Computed values

[r2SCAN] Na2RuSbO6 [R-3], bands: r2scan: frontier d-band width W = 2.39 eV, largest hopping integral in the frontier d bands = 0.364 eV, number of dimensions spanned by the strong hopping paths = 2, energy spread of the frontier d-orbital levels = 0.31 eV
[r2SCAN] VO2 [Pca21], bands: r2scan: frontier d-band width W = 2.18 eV, largest hopping integral in the frontier d bands = 0.327 eV, energy spread of the frontier d-orbital levels = 0.54 eV